First-principles data

## Mg2Ga2S5, isolated sheet, two layers, turned 180°, S over S
r2SCAN+D4 results
electron affinity: 3.85 eV

## Zn2Sn2Ge2P2BiAs (P1, triclinic), 1 + 1 superlattice
PET-MAD-S 1.6 (machine-learned potential) results
bulk modulus: 53 GPa

## RuNiPt4 (Amm2, orthorhombic)
DFT-r2SCAN results
magnetic moment: 0.64 μB/atom

## RuIrNi4Al2C (P4mm), 1 + 1 superlattice
DFT (LDA) results
volume: 11.3 Å³/atom

## SiGeO4 (P2221), 4 + 4 superlattice
DFT-HSE06 results
density: 2.873 g/cm³
mean distance to the nearest neighbour: 1.663 Å
lattice constant a: 5.020 Å
lattice constant b: 15.05 Å
lattice constant c: 5.039 Å
mean distance from Si to its 4 nearest neighbours: 1.616 Å

## Ce2IrPtSi2 (Imm2, orthorhombic), 1 + 1 superlattice
TM results
formation energy: -0.99 eV/atom

## Ni4AlGaSi2Ge4 (P1), 1 + 1 superlattice
DFT-PBEsol results
density of states within about 0.4 eV of the Fermi level: 0.252 states/eV per atom

## BaSrMgZnSi2 (Pm, monoclinic), 2 + 2 superlattice
DFT-r2SCAN results
mean distance from Mg to its 4 nearest neighbours: 2.753 Å
mean distance from Zn to its 4 nearest neighbours: 2.682 Å